DFT results

Task: estimate the MS2 result for Mo-site Bi in MoS4Zr (P-6m2, no. 187) (1 in 4).
Answer: density of states N(E) averaged over approximately EF ± 0.4 eV 0.366 states/eV per atom

Task: estimate the BLYP result for AgCu2Ni(010) surface (P21/m, no. 11) (7.9 Å film) (remark: doubtful: it includes the strain energy of another functional's geometry).
Answer: surface energy σ 0.6 J/m²

Task: estimate the PBEsol+D3(BJ) result for a sheet of 4H-PbI2 (P63mc) (3 layers).
Answer: EA 3.7 eV

Task: estimate the DFT-r2SCAN result for AlCoNbRu(110) surface (P4mm, no. 99) (8.7 Å film) (remark: doubtful).
Answer: density of states N(E) averaged over approximately EF ± 0.2 eV 0.457 states/eV per atom

Task: estimate the DFT-PBE result for Ce3O8Zr (Pm-3m, no. 221) (remark: doubtful: it includes the strain energy of another functional's geometry).
Answer: ΔE_mix vs. Fm-3m CeO2 and Fm-3m ZrO2 31.66 meV/atom

Q: What does PBE+D3(BJ) give for cubic perovskite KBiO3 (Pm-3m)?
A: The Poisson's ratio from the Hill-averaged bulk and shear moduli is 0.186, the longitudinal wave speed cL in a polycrystal is 5.266 km/s, the S-wave velocity of the polycrystalline material is 3.269 km/s and the ΘD (elastic) is 427.5 K.

When NiSi2 (Fm-3m) is measured, the work function is 5.03 eV.
Task: estimate the DFT-PBEsol result for fluorite-type NiSi2(111) surface (6.2 Å film).
Answer: work function 4.6 eV

Q: What does PET-OMat-S (machine-learned potential) give for Cs2PbSnCl6 (P4/m)?
A: The E_form is -1.7 eV/atom.

Q: What does MACE-MPA-0+D3(BJ) (machine-learned potential) give for ordered AlTa0.5Nb0.5O4 (Cm, no. 8)?
A: The bulk elastic modulus is 173 GPa.

Q: What does DFT (LDA) give for the (001) surface of rock-salt RbCl (Fm-3m) (16.4 Å film)?
A: The ionization energy is 6.3 eV.

Q: What does DFT-PBE give for ordered ScGa0.5Al0.5S3 (R3, no. 146)?
A: The D_calc is 3.181 g/cm³, the mean nearest-neighbour distance is 2.460 Å, the a-axis length is 6.327 Å, the length of lattice vector c is 17.12 Å and the mean interatomic distance between scandium and its 6 nearest neighbouring atoms is 2.582 Å.

Task: estimate the DFT-PBEsol result for Ge-site As (site 1 of 2) in C5Ge3Si8 (P-4, no. 81) (1 in 6).
Answer: calculated energy gap between occupied and unoccupied states 0.000 eV

Q: What does HSE06@PBE give for the (11-20) surface of CdZn2S2Se (P3m1) (5.9 Å film)?
A: The calculated smallest direct gap is 2.977 eV.

Q: What does AM05 give for AsBiFe2V2 (P-4m2, no. 115)?
A: The calculated energy band gap is 0.2 eV.

Task: estimate the PBE+D3(BJ) result for a 2D sheet of InSSbTe2 (R3m, no. 160) (3 layers).
Answer: calculated energy band gap 0.3 eV

Task: estimate the DFT-PBEsol result for Re2Ta(110) surface (I4/mmm, no. 139) (4.5 Å film).
Answer: surface energy σ 2.9 J/m²

Experiment gives CTa (Fm-3m) a formation enthalpy of -144.1 kJ/mol (298 K).
Q: What does DFT-PBEsol give for rock-salt CTa (Fm-3m, no. 225)?
A: The E_form is -0.7 eV/atom.

Task: estimate the r2SCAN+rVV10 result for the (010) surface of Th2SiGe (Pmc21) (17.6 Å film).
Answer: surface energy σ 1.7 J/m²

Q: What does DFT-HSE06 give for Al2N3Sc(0001) surface (P-3m1, no. 164) (12.7 Å film)?
A: The ionization energy is 4.8 eV.

Q: What does r2SCAN+rVV10 give for Mg2SiGeO6 (R3) (remark: doubtful: it includes the strain energy of another functional's geometry)?
A: The ΔE_mix vs. R-3 MgGeO3 and R-3 MgSiO3 is 6.215 meV/atom.

Task: estimate the PET-OMat-S+D3(BJ) (machine-learned potential) result for ordered Sn0.5Ge0.5S2 (P2/m, no. 10).
Answer: volume per atom 21 Å^3/atom

Q: What does DFT-r2SCAN give for Mg4O7Zn3 (C2/m, no. 12)?
A: The me* is 0.31 m_e.

Q: What does DFT-PBEsol give for a neutral N interstitial in Cu (Fm-3m) (27-atom cell, from the pure elements) (remark: doubtful)?
A: The energy of formation is 1.9 eV.

Q: What does DFT-PBE give for NiPd(10-11) surface (R-3m, no. 166) (9.3 Å film)?
A: The density of states N(E) averaged over approximately EF ± 0.2 eV is 1.637 states/eV per atom, the degree of spin polarisation around EF is -68.81 % and the highest spin moment of any atom is 0.875 Bohr magnetons.